Computed values

Crystal, Space group, Theory, Density of states within about 0.2 eV of the Fermi level [states/eV per atom], Mean Fermi velocity [10⁵ m/s]
HfWN2, #187, LDA, 0.178, 2.752